Calculated properties

We ran DD-RSH-CAM on K$_{3}$HS in P2$_{1}$/m, #11 and found that its calculated VBM–CBM gap is 4.78 eV.

When K3Mn2Si2O8 in P2 is calculated with DFT (PBE), the calculated VBM–CBM gap is 0.37 eV.

We ran hybrid DFT (HSE06) on IrZnGa2 in P42/mnm and found that its calculated VBM–CBM gap is 0.00 eV.

We ran hybrid DFT (HSE06) on arsenious oxide in Fdd2, #43 and found that its calculated VBM–CBM gap is 4.61 eV. In experiments on As2O3 (monoclinic, P21/c), the band gap is 4.0 eV.